Computed values

| formula | symmetry | case | functional | remark | result |
|---|---|---|---|---|---|
| (100) tetragonal TiCs₂BrICl₄ surface | #107 | slab thickness = 11.1 Å | PBE | doubtful: it includes the strain energy of another functional's geometry | surface energy 0.03 J/m² |
| zinc-blende SiGe | - | - | PBEsol | - | volume 21.4 Å³ per atom |
| (010) orthorhombic Mo₂NbTi surface | #44 | slab thickness = 4.4 Å | LDA | - | surface energy 2.87 J/m² |
| tetragonal CdMgTe₂ | #122 | - | HSE06 | - | theoretical band gap 2.48 eV |
| orthorhombic Ca₂CuO₃ (dicalcium cuprate) | #71 | (010) facet, slab thickness = 7.6 Å | revPBE | doubtful: it includes the strain energy of another functional's geometry | surface energy 1.00 J/m² |
| trigonal Si₃CGe₂ | #156 | neutral Ge-on-Si antisite defect (Ge_{Si}) (next to 3 C and 1 Ge), 24-atom host supercell | LDA | - | mean outward shift of the defect site's first shell of neighbours 0.135 Å; largest shift of a host atom 0.172 Å |
| (100) tetragonal Cu₂LaGe₂ surface | #139 | slab thickness = 8.4 Å | PBEsol | - | density of states within about 0.2 eV of the Fermi level 0.506 states/eV per atom |
| (100) monoclinic FeCo surface | #12 | slab thickness = 16.9 Å | PBE | - | work function 4.04 eV |